r2SCAN shifted to the HSE06 gap + SOC gives Sr4BiAsO [I4mm] a calculated offset of the absorption onset above the band gap of 0.11 eV, a direct optical absorption onset E_onset at 10 μm⁻¹ of 2.28 eV, an optical absorption coefficient for vertical transitions at a wavelength of 589 nm of 8.5 per μm and a theoretical maximum power conversion efficiency of a 0.5 μm thick solar cell from direct absorption of 29.0 %.
r2SCAN gives ordered Sc3In1.5Al0.5 [P21/m] a net magnetic moment μ of 0.0 Bohr magnetons per atom.